First-principles data

r2SCAN+rVV10//rev-vdW-DF2 predicts that the surface reaction SiO(ads) → O(ads) + Si(ads) on Al/Ni-terminated NiAl(110) (remark: not checked against measurements) has a surface reaction energy ΔE, each adsorbate in its own cell of 0.10 eV. optB88-vdW//rev-vdW-DF2 predicts that the H-transfer step from adsorbed CH$_3$C(CH$_3$)OH to the Rh(111) surface, CH$_3$C(CH$_3$)OH* → CH$_3$C(CH$_2$)OH* + H* (remark: not checked against measurements) has a surface reaction energy ΔE, each adsorbate in its own cell of -0.15 eV. RPBE//rev-vdW-DF2 predicts that the H-transfer step from adsorbed CH$_2$OH to the Ru(10-15) surface, CH$_2$OH* → HCHO* + H* (remark: not checked against measurements) has a surface reaction energy ΔE, each adsorbate in its own cell of -0.50 eV. r2SCAN+rVV10//rev-vdW-DF2 gives the reaction CHOH* → COH* + H* on Sc/Si-terminated ScSi(010) (axes c < a < b) (remark: not checked against measurements; the program warned about an electronic state) a surface reaction energy ΔE, each adsorbate in its own cell of 0.08 eV.